compound, space group, case, theory, work function Φ [eV]
Ti3ReO, Cmcm, (010) surface, r²SCAN, 3.48
Ni10 Si1 V3, C2/m, (112̄) facet, r²SCAN, 4.98
TaMnAl, Cmcm, (101) surface, r²SCAN, 4.38
UTaC2, Pnma, (212) surface, r²SCAN, 3.39
Li1 N4 Ta1 Ti2, Pmma, (100) facet, r²SCAN, 3.22
Mo6 P1 Zn1, Pm3̄, (201) facet, r²SCAN, 4.57
B1 Pt2, P3̄m1, (0001) facet, vdW-DF-cx, 5.44
In1 Ru2 Ta1, Fm3̄m, (100) facet, r²SCAN, 3.61
Cr2 O6 Pd1, P2/m, (201̄) facet, r²SCAN, 6.61
Be1 Ga4 Mg4, C2/m, (001) facet, r²SCAN, 4.17
Al2 Si1 Zr1, I4/mmm, (110) facet, r²SCAN, 3.96
gadolinium diboride, P6/mmm, (112̄2) facet, r²SCAN, 2.92
Ga1 Sn2 Y1, Cmcm, (010) facet, r²SCAN, 4.53
N3 O2 Ti8, C2/m, (100) facet, r²SCAN, 4.52
Al1 Fe1 Mn2 Zr2, Cmcm, (110) facet, r²SCAN, 3.76
Ba2 O6 Ta1 Ti1, Fm3̄m, (111) facet, r²SCAN, 2.09
Cu3 Ga1 Mg2, R3̄m, (112̄3) facet, r²SCAN, 4.16
L12-ordered Fe₃Pt, -, (111) facet, r²SCAN, 4.87
Al1 Ca5 Sb1 Si1, Ima2, (100) facet, r²SCAN, 3.70
Li3 Sn1, Fm3̄m, (210) facet, r²SCAN, 3.40
Sb1 Tc2 V1, Fm3̄m, (221) facet, r²SCAN+rVV10, 4.18
Ge6 Lu2 Ni1, C2/m, "(221) facet, spin-paired calculation", r²SCAN+rVV10, 4.22
B1 Ni1 Rh2 Sc1, P4/mmm, "(101) facet, spin-paired calculation", r²SCAN, 4.06
Ga1 Pd2 Sn3, I4̄2d, (102) facet, r²SCAN, 4.44